Computed values

HSE06-D3(BJ)//r2SCAN+rVV10 predicts that the reaction H* + H* → H2(g) (recombinative desorption) at facing atoms of two dimer rows (Ge-H and Ge-H) on H-terminated Ge(001)-(2×1) (lateral cell area of 2.56 nm²) (remark: r2SCAN+rVV10 missed its lab check on barriers) has a barrier height of 2.20 eV and an E$_{a}$,rev (from adsorbed products) of 0.54 eV.